First-principles data

When F incorporated on the O sublattice adjacent to H at an interstitial site in α-Al₂O₃ (space group R3̄c, No. 167) (total magnetic moment 0 μB for q = +2 and 1 μB for q = +1, metastable configuration at q = +2) is calculated with r2SCAN meta-GGA (remark: one charge is never the lowest (negative U); the pair isn't bound at some charges; such values missed their lab check), the Franck–Condon relaxation energy in charge state +2 after a vertical transition from charge state +1 is 4.20 eV.